Compound & Symmetry & Case & Theory & Remark & Surface energy [J/m²] \\
\hline
BaSrCdPBi(100) surface & Cmc21, no. 36 & thickness t = 6.9 Å & HSE06 & - & 0.65 \\
SbAlTe3 & P21/m & (010) surface, 8.1 Å film & HSE06 & doubtful: it includes the strain energy of another functional's geometry & 0.05 \\
AlY3Se2(001) surface & Immm, no. 71 & thickness t = 6.3 Å & HSE12s & doubtful: it includes the strain energy of another functional's geometry & 1.09 \\
NbCuO3(010) surface & P-1, no. 2 & thickness t = 9.0 Å & HISS & doubtful: it includes the strain energy of another functional's geometry & 0.63 \\